Simulation summary

Crystal, Symmetry, Theory, Result
AgCl₆CrTl, #5, r²SCAN+U+rVV10, hole effective mass along a direction 3° from [10−1] 1.4 m_e; mh* along b 2.3 m_e; hole effective mass along a direction 3° from [101] 6.2 m_e
CsDyS₄Si, #19, r²SCAN+rVV10, mh* along b 0.98 m_e; effective mass of holes in the a direction 3.0 m_e
CaI₆Pb₂, #166, r²SCAN+rVV10, mh (∥ ab) 2.7 m_e; hole effective mass along the c axis 1.6 m_e
RbS₄SrTa, #11, r²SCAN+rVV10, mh* along b 0.56 m_e; hole effective mass along a direction 18° from [10−1] 3.7 m_e; hole effective mass along a direction 3° from [101] 12 m_e
CsLi2Cl3, Pbcn, r²SCAN+rVV10, mh* along b 1.1 m_e; hole effective mass along the c axis 5.1 m_e; effective mass of holes in the a direction 45 m_e
ErI3, C2/m, r²SCAN+rVV10, effective hole mass along a direction tilted 17° from the normal to the a–b plane 0.67 m_e; effective mass of holes at 17° to the a-axis 1.7 m_e; mh* along b 3.6 m_e
F₆SrTe, #12, r2SCAN, hole effective mass along a direction 13° from [101] 1.3 m_e; hole effective mass along [10−1] 2.6 m_e; mh* along b 3.4 m_e
Br₃ISc₂, #12, r²SCAN+rVV10, mh* along b 1.9 m_e; hole effective mass along a direction 3° from [101] 4.1 m_e
Y4Ga2O9, P21/c, r2SCAN, effective hole mass along a direction tilted 13° from the normal to the b–c plane 0.77 m_e; hole effective mass at 13 degrees from the crystallographic c direction 4.1 m_e; mh* along b 7.8 m_e
AgClSSr, #166, r²SCAN+rVV10, mh (∥ ab) 2.5 m_e; hole effective mass along the c axis 13 m_e
PoS₈Sn₃, #166, r²SCAN+rVV10, mh (∥ ab) 0.71 m_e; hole effective mass along the c axis 3.2 m_e
DyLi₃Pm₂S₆, #12, r2SCAN, out-of-plane hole effective mass (⊥ ab) 0.45 m_e; mh* along b 2.3 m_e; effective mass of holes in the a direction 2.4 m_e
CdCl₆CuTl₂, #87, r²SCAN+rVV10, mh (∥ ab) 2.5 m_e; hole effective mass along the c axis 2.3 m_e
Bi(HSeO3)(SeO3), Cmc21, r²SCAN+rVV10, effective mass of holes in the a direction 1.9 m_e; mh* along b 1.9 m_e; hole effective mass along the c axis 4.3 m_e
Ba₂O₁₈Ru₄Ti₃, #14, r2SCAN, hole effective mass at 3 degrees from the crystallographic c direction 3.8 m_e; mh* along b 28 m_e; effective hole mass along a direction tilted 3° from the normal to the b–c plane 31 m_e
FGd₄Na₅O₁₆Si₄, #82, r2SCAN, mh (∥ ab) 24 m_e; hole effective mass along the c axis 5.8 m_e
Ag₂CsNaSe₂, #164, r²SCAN+rVV10, mh (∥ ab) 0.32 m_e; hole effective mass along the c axis 5.3 m_e
Ba₂Li₂O₆U, #166, r2SCAN, mh (∥ ab) 4.7 m_e; hole effective mass along the c axis 9.4 m_e
Rb2SrTa2O7, I4/mmm, r2SCAN, mh (∥ ab) 2.5 m_e
MgGaF5, Immm, r2SCAN, hole effective mass along the c axis 2.5 m_e; mh* along b 3.1 m_e; effective mass of holes in the a direction 8.1 m_e
AgF₆Ni₂, #2, r²SCAN+U, hole effective mass along a direction 7° from [10−1] 2.5 m_e; hole effective mass along a direction 34° from [1−10] 14 m_e; effective hole mass at 19 degrees from the direction perpendicular to the a–c plane 17 m_e
Ni2FeO2(BO3), Pbam, r²SCAN+U, hole effective mass along the c axis 0.72 m_e; effective mass of holes in the a direction 5.8 m_e; mh* along b 7.0 m_e
Ba3Hf2ZrO9, P-3m1, r2SCAN, mh (∥ ab) 2.1 m_e; hole effective mass along the c axis 2.1 m_e
CoFe₄Mo₅O₃₀Sr₁₀, #1, r²SCAN+U, effective mass of holes in the a direction 1.1 m_e; hole effective mass along a direction 10° from [1−1−1] 33 m_e